DFT results

At the r2SCAN+rVV10 level, InHgRbF$_6$ (Pmmm) shows a ρ of 4.88 g cm⁻³, an energy relative to the most stable decomposition products of 88 meV atom⁻¹ and a crystal binding energy relative to isolated atoms of 3.51 eV/atom.